Calculated properties

| Crystal | System | Theory | Remark | Result |
|---|---|---|---|---|
| amorphous InGaZnO4 of low density (5.24 g/cm³) | In atom (bonded to 5 O; 4.00 Å from the defect) at an O vacancy holding one H (charge +1; as H on metal; the missing O was bonded to 1 In and 2 Zn; nearest metals Zn at 1.8 Å, In at 2.2 Å, Zn at 2.9 Å, Ga at 3.1 Å and Ga at 3.2 Å) | DFT (r2SCAN) | not checked against measurements; a learned potential made the glass; without the cell's charged background, about 0.2 eV higher per unit of positive charge; with the core hole its sign may differ | initial-state In 1s binding-energy shift (relative to its element's mean in the defect-free film) 0.02 eV; initial-state In 1s binding-energy shift (relative to the same atom without the defect) -0.02 eV |
| amorphous InGaZnO_x (In/Ga/Zn molar ratio 3/1/2) | In atom (bonded to 5 O; 4.00 Å from the defect) at an O vacancy (charge 0; the missing O was bonded to 2 In and 1 Ga; nearest metals In at 1.7 Å, In at 1.9 Å, Ga at 2.3 Å, In at 3.3 Å and In at 3.7 Å) | DFT (r2SCAN) | not checked against measurements; a learned potential made the glass; it may ionize in a larger cell; with the core hole its sign may differ | initial-state In 1s binding-energy shift (relative to its element's mean in the defect-free film) 0.12 eV; initial-state In 1s binding-energy shift (relative to the same atom without the defect) 0.01 eV |
| amorphous InGaZnO_x (In/Ga/Zn molar ratio 1/1/2) | In atom (with a share of the trapped electrons; neighbours O at 2.10, 2.21, 2.22 and 2.64 Å; nearest metal Zn at 2.60 Å; 1.75 Å from the defect) at an O vacancy holding one H (charge -1; as H on metal; the missing O was bonded to 2 Ga and 1 Zn; nearest metals In at 1.8 Å, Zn at 2.1 Å, Ga at 2.7 Å, In at 3.0 Å and Ga at 3.1 Å) | DFT (r2SCAN) | not checked against measurements; a learned potential made the glass; it may ionize in a larger cell; metals trap two of the electrons, and in HSE06 such forms are almost never as stable as charge +1; without the cell's charged background, about 0.2 eV higher per unit of positive charge; with the core hole its sign may differ | initial-state In 1s binding-energy shift (relative to its element's mean in the defect-free film) 0.02 eV; initial-state In 1s binding-energy shift (relative to the same atom without the defect) -0.23 eV |
| amorphous InGaZnO_x (In/Ga/Zn molar ratio 4/1/1) | In atom (bonded to 5 O; to 6 O without the defect; 2.61 Å from the defect) at an O vacancy (charge 0; the missing O was bonded to 4 In; nearest metals In at 1.6 Å, In at 2.0 Å, In at 2.2 Å, In at 2.6 Å and Ga at 3.7 Å) | DFT (r2SCAN) | not checked against measurements; a learned potential made the glass; it may ionize in a larger cell; with the core hole its sign may differ | initial-state In 1s binding-energy shift (relative to its element's mean in the defect-free film) 0.15 eV; initial-state In 1s binding-energy shift (relative to the same atom without the defect) 0.35 eV |
| non-crystalline In-Zn oxide of metal composition In:Zn = 1:1 | In atom (bonded to 5 O; to 4 O without the defect; 2.63 Å from the defect) at interstitial H (charge -1; as a hydroxyl; nearest metals In at 2.6 Å, In at 2.7 Å, In at 2.7 Å, Zn at 2.9 Å and Zn at 3.1 Å) | DFT (r2SCAN) | not checked against measurements; a learned potential made the glass; metals trap two of the electrons, and in HSE06 such forms are almost never as stable as charge +1; includes a lasting rearrangement of the glass; without the cell's charged background, about 0.2 eV higher per unit of positive charge; with the core hole its sign may differ | initial-state In 1s binding-energy shift (relative to its element's mean in the defect-free film) 0.54 eV; initial-state In 1s binding-energy shift (relative to the same atom without the defect) 0.21 eV |
| non-crystalline In-Zn oxide of metal composition In:Zn = 1:3 | In atom (bonded to 5 O; 3.69 Å from the defect) (the lower in shift of 2 such) at an O vacancy holding one H (charge -1; as H on metal; the missing O was bonded to 1 In and 3 Zn; nearest metals Zn at 1.5 Å, Zn at 1.7 Å, Zn at 1.8 Å, Zn at 2.6 Å and Zn at 2.9 Å) | DFT (r2SCAN) | not checked against measurements; a learned potential made the glass; metals trap two of the electrons, and in HSE06 such forms are almost never as stable as charge +1; without the cell's charged background, about 0.2 eV higher per unit of positive charge; with the core hole its sign may differ | initial-state In 1s binding-energy shift (relative to its element's mean in the defect-free film) -0.32 eV; initial-state In 1s binding-energy shift (relative to the same atom without the defect) 0.11 eV |
| amorphous In-Ga-Zn oxide (In:Ga:Zn = 3:1:1) | In atom (bonded to 6 O; 3.12 Å from the defect) at interstitial H (charge +1; as a hydroxyl; nearest metals In at 2.5 Å, Zn at 2.6 Å, In at 2.8 Å, In at 2.8 Å and Zn at 2.8 Å) | DFT (r2SCAN) | not checked against measurements; a learned potential made the glass; includes a lasting rearrangement of the glass; without the cell's charged background, about 0.2 eV higher per unit of positive charge; with the core hole its sign may differ | initial-state In 1s binding-energy shift (relative to its element's mean in the defect-free film) -0.11 eV; initial-state In 1s binding-energy shift (relative to the same atom without the defect) -0.09 eV |
| amorphous In-Ga-Zn oxide (In:Ga:Zn = 2:1:1) | In atom (bonded to 6 O; 3.50 Å from the defect) at interstitial H (charge +1; as a hydroxyl; nearest metals Zn at 2.3 Å, In at 2.6 Å, In at 2.7 Å, In at 2.9 Å and In at 2.9 Å) | DFT (r2SCAN) | not checked against measurements; a learned potential made the glass; without the cell's charged background, about 0.2 eV higher per unit of positive charge; with the core hole its sign may differ | initial-state In 1s binding-energy shift (relative to its element's mean in the defect-free film) 0.01 eV; initial-state In 1s binding-energy shift (relative to the same atom without the defect) 0.06 eV |
| non-crystalline In-Zn oxide of metal composition In:Zn = 5:1 | In atom (bonded to 5 O; 3.22 Å from the defect) at interstitial H (charge +1; as a hydroxyl; nearest metals Zn at 2.6 Å, In at 2.7 Å, Zn at 2.8 Å, In at 2.9 Å and In at 3.2 Å) | DFT (r2SCAN) | not checked against measurements; a learned potential made the glass; without the cell's charged background, about 0.2 eV higher per unit of positive charge; with the core hole its sign may differ | initial-state In 1s binding-energy shift (relative to its element's mean in the defect-free film) 0.25 eV; initial-state In 1s binding-energy shift (relative to the same atom without the defect) 0.01 eV |
| amorphous InGaZnO_x (In/Ga/Zn molar ratio 5/1/6) | In atom (neighbours O at 2.02, 2.05, 2.13 and 2.13 Å; nearest metal Zn at 3.04 Å; 2.29 Å from the defect) at an O vacancy (charge +2; the missing O was bonded to 1 In, 1 Ga and 2 Zn; nearest metals Zn at 2.0 Å, Ga at 2.1 Å, In at 2.3 Å, Zn at 2.8 Å and Zn at 3.0 Å) | DFT (r2SCAN) | not checked against measurements; a learned potential made the glass; without the cell's charged background, about 0.2 eV higher per unit of positive charge; with the core hole its sign may differ | initial-state In 1s binding-energy shift (relative to its element's mean in the defect-free film) 0.61 eV; initial-state In 1s binding-energy shift (relative to the same atom without the defect) 0.97 eV |
| amorphous InGaZnO_x (In/Ga/Zn molar ratio 4/2/3) | In atom (neighbours O at 2.12, 2.14, 2.19, 2.20, 2.23 and 2.25 Å; nearest metal Zn at 3.17 Å), pristine structure from quench run 1 | DFT (r2SCAN) | not checked against measurements; a learned potential made the glass | initial-state In 1s binding-energy shift (relative to its element's mean in the defect-free film) -0.47 eV |
| non-crystalline In-Zn oxide of metal composition In:Zn = 1:5 | In atom (bonded to 5 O; 3.64 Å from the defect) at an O vacancy holding one H (charge +1; as H on metal; the missing O was bonded to 4 Zn; nearest metals Zn at 1.9 Å, Zn at 2.0 Å, Zn at 2.0 Å, Zn at 2.8 Å and Zn at 3.1 Å) | DFT (r2SCAN) | not checked against measurements; a learned potential made the glass; without the cell's charged background, about 0.2 eV higher per unit of positive charge; with the core hole its sign may differ | initial-state In 1s binding-energy shift (relative to its element's mean in the defect-free film) 0.17 eV; initial-state In 1s binding-energy shift (relative to the same atom without the defect) -0.10 eV |
| amorphous InGaZnO_x (In/Ga/Zn molar ratio 10/1/1) | In atom (bonded to 6 O; 3.66 Å from the defect) (the lower in shift of 2 such) at an O vacancy holding two H (charge 0; as two H on metals; the missing O was bonded to 4 In; nearest metals In at 2.1 Å, In at 2.2 Å, In at 2.3 Å, In at 2.3 Å and In at 3.4 Å) | DFT (r2SCAN) | not checked against measurements; a learned potential made the glass; with the core hole its sign may differ | initial-state In 1s binding-energy shift (relative to its element's mean in the defect-free film) -0.38 eV; initial-state In 1s binding-energy shift (relative to the same atom without the defect) -0.03 eV |
| amorphous In-Ga oxide (In:Ga = 1:1) | In atom (bonded to 5 O; 2.60 Å from the defect) at interstitial H (charge -1; as a hydroxyl; nearest metals Ga at 2.6 Å, In at 2.6 Å, In at 2.6 Å, In at 2.7 Å and In at 3.2 Å) | DFT (r2SCAN) | not checked against measurements; a learned potential made the glass; it may ionize in a larger cell; metals trap two of the electrons, and in HSE06 such forms are almost never as stable as charge +1; without the cell's charged background, about 0.2 eV higher per unit of positive charge; with the core hole its sign may differ | initial-state In 1s binding-energy shift (relative to its element's mean in the defect-free film) 0.08 eV; initial-state In 1s binding-energy shift (relative to the same atom without the defect) -0.17 eV |
| amorphous In-Zn oxide (In:Zn = 2:1) | In atom (bonded to 5 O; 2.84 Å from the defect) at an O vacancy (charge 0; the missing O was bonded to 3 In; nearest metals In at 1.7 Å, In at 1.8 Å, In at 2.8 Å, In at 3.3 Å and In at 3.7 Å) | DFT (r2SCAN) | not checked against measurements; a learned potential made the glass; with the core hole its sign may differ | initial-state In 1s binding-energy shift (relative to its element's mean in the defect-free film) 0.05 eV; initial-state In 1s binding-energy shift (relative to the same atom without the defect) 0.18 eV |
| amorphous InGaZnO_x (In/Ga/Zn molar ratio 1/4/1) | In atom (bonded to 6 O; 3.97 Å from the defect) at an O vacancy holding two H (charge +2; as one H on metal and a hydroxyl; the missing O was bonded to 3 Ga; nearest metals Ga at 1.8 Å, Ga at 2.4 Å, Ga at 2.8 Å, Ga at 2.9 Å and Ga at 3.1 Å) | DFT (r2SCAN) | not checked against measurements; a learned potential made the glass; without the cell's charged background, about 0.2 eV higher per unit of positive charge; with the core hole its sign may differ | initial-state In 1s binding-energy shift (relative to its element's mean in the defect-free film) -0.11 eV; initial-state In 1s binding-energy shift (relative to the same atom without the defect) -0.12 eV |
| amorphous In₂O₃ | In atom (bonded to 5 O and 1 H; to 6 O without the defect; 2.06 Å from the defect) at an O vacancy holding one H (charge +1; as H on metal; the missing O was bonded to 4 In; nearest metals In at 1.9 Å, In at 2.2 Å, In at 2.3 Å, In at 2.5 Å and In at 3.7 Å) | DFT (r2SCAN) | not checked against measurements; a learned potential made the glass; without the cell's charged background, about 0.2 eV higher per unit of positive charge; with the core hole its sign may differ | initial-state In 1s binding-energy shift (relative to its element's mean in the defect-free film) 0.07 eV; initial-state In 1s binding-energy shift (relative to the same atom without the defect) 0.43 eV |
| non-crystalline In-Ga oxide of metal composition In:Ga = 3:1 | In atom (bonded to 6 O; 3.17 Å from the defect) at interstitial H (charge +1; as a hydroxyl; nearest metals In at 2.6 Å, In at 2.7 Å, In at 2.8 Å, In at 2.9 Å and In at 3.0 Å) | DFT (r2SCAN) | not checked against measurements; a learned potential made the glass; includes a lasting rearrangement of the glass; without the cell's charged background, about 0.2 eV higher per unit of positive charge; with the core hole its sign may differ | initial-state In 1s binding-energy shift (relative to its element's mean in the defect-free film) 0.42 eV; initial-state In 1s binding-energy shift (relative to the same atom without the defect) -0.12 eV |
| amorphous InGaZnO_x (In/Ga/Zn molar ratio 3/2/1) | In atom (bonded to 5 O; 2.62 Å from the defect) at an O vacancy (charge 0; the missing O was bonded to 3 In and 1 Ga; nearest metals In at 1.4 Å, Ga at 2.1 Å, In at 2.3 Å, In at 2.6 Å and Zn at 3.3 Å) | DFT (r2SCAN) | not checked against measurements; a learned potential made the glass; it may ionize in a larger cell; with the core hole its sign may differ | initial-state In 1s binding-energy shift (relative to its element's mean in the defect-free film) 0.46 eV; initial-state In 1s binding-energy shift (relative to the same atom without the defect) 0.26 eV |
| non-crystalline In-Ga oxide of metal composition In:Ga = 1:2 | In atom (bonded to 5 O; 3.79 Å from the defect) at interstitial H (charge +1; as a hydroxyl; nearest metals Ga at 2.4 Å, In at 2.5 Å, Ga at 2.6 Å, In at 2.7 Å and Ga at 2.8 Å) | DFT (r2SCAN) | not checked against measurements; a learned potential made the glass; without the cell's charged background, about 0.2 eV higher per unit of positive charge; with the core hole its sign may differ | initial-state In 1s binding-energy shift (relative to its element's mean in the defect-free film) 0.54 eV; initial-state In 1s binding-energy shift (relative to the same atom without the defect) 0.10 eV |
| amorphous InGaZnO_x (In/Ga/Zn molar ratio 2/1/3) | In atom (bonded to 5 O; to 6 O without the defect; 2.38 Å from the defect) at an O vacancy (charge +2; the missing O was bonded to 1 In and 2 Zn; nearest metals Zn at 2.2 Å, Zn at 2.3 Å, In at 2.4 Å, Zn at 3.1 Å and In at 3.1 Å) | DFT (r2SCAN) | not checked against measurements; a learned potential made the glass; without the cell's charged background, about 0.2 eV higher per unit of positive charge; with the core hole its sign may differ | initial-state In 1s binding-energy shift (relative to its element's mean in the defect-free film) 0.52 eV; initial-state In 1s binding-energy shift (relative to the same atom without the defect) 0.24 eV |
| amorphous InGaZnO_x (In/Ga/Zn molar ratio 2/2/1) | In atom (bonded to 6 O; to 5 O without the defect; 2.92 Å from the defect) at interstitial H (charge -1; as a hydroxyl; nearest metals Ga at 2.7 Å, Zn at 2.7 Å, In at 2.9 Å, In at 2.9 Å and In at 3.1 Å) | DFT (r2SCAN) | not checked against measurements; a learned potential made the glass; metals trap two of the electrons, and in HSE06 such forms are almost never as stable as charge +1; without the cell's charged background, about 0.2 eV higher per unit of positive charge; with the core hole its sign may differ | initial-state In 1s binding-energy shift (relative to its element's mean in the defect-free film) -0.02 eV; initial-state In 1s binding-energy shift (relative to the same atom without the defect) -0.11 eV |
| amorphous InGaZnO_x (In/Ga/Zn molar ratio 1/1/4) | In atom (bonded to 5 O; to 6 O without the defect; 3.31 Å from the defect) at interstitial H (charge -1; as H on metal; nearest metals Zn at 1.6 Å, Zn at 1.8 Å, In at 2.9 Å, Zn at 3.0 Å and In at 3.3 Å) | DFT (r2SCAN) | not checked against measurements; a learned potential made the glass; usually not the lowest form at this charge; without the cell's charged background, about 0.2 eV higher per unit of positive charge; with the core hole its sign may differ | initial-state In 1s binding-energy shift (relative to its element's mean in the defect-free film) 0.24 eV; initial-state In 1s binding-energy shift (relative to the same atom without the defect) -0.14 eV |
| amorphous In-Ga-Zn oxide (In:Ga:Zn = 1:3:2) | In atom (bonded to 6 O; 2.68 Å from the defect) at interstitial H (charge +1; as a hydroxyl; nearest metals Zn at 2.5 Å, In at 2.7 Å, Zn at 2.8 Å, Ga at 3.0 Å and Zn at 3.0 Å) | DFT (r2SCAN) | not checked against measurements; a learned potential made the glass; without the cell's charged background, about 0.2 eV higher per unit of positive charge; with the core hole its sign may differ | initial-state In 1s binding-energy shift (relative to its element's mean in the defect-free film) -0.20 eV; initial-state In 1s binding-energy shift (relative to the same atom without the defect) 0.40 eV |